Calculated properties

Cr$_{3}$WV$_{4}$ (Pmmm, No. 47) by r2SCAN meta-GGA -> ⟨q$_{Bader}$⟩(V) 0.54 e, ⟨q$_{Bader}$⟩(W) -1.06 e, ⟨q$_{Bader}$⟩(Cr) -0.36 e